Simulation summary

crystal & symmetry & functional & bulk modulus [GPa] \\
\hline
Ni$_4$Hf$_3$Si$_4$ & Immm, #71 & DFT-r2SCAN & 189 \\
RhNiSi$_2$ & Pmn2$_1$, #31 & DFT-r2SCAN & 194 \\
W$_4$K$_2$O$_{13}$ & P-1, #2 & r²SCAN+rVV10 & 68 \\
TiAsTe & Immm & r²SCAN+rVV10 & 93 \\
Ti$_2$ZrO$_2$ & Cmmm, #65 & DFT-r2SCAN & 197 \\
β-Hg$_3$K$_2$Ge$_2$S$_8$ & - & r²SCAN+rVV10 & 25 \\
YAlGe & Cmcm & DFT-r2SCAN & 88 \\
Na2MoO4 & Cmcm & DFT-r2SCAN & 41 \\